DFT results

When AlGaNb2O8 (Cm, #8) is calculated with AM05 (remark: doubtful: it includes the strain energy of another functional's geometry), the formation energy referenced to the C2/m phases of GaNbO4 and AlNbO4 is 5.172 meV atom⁻¹.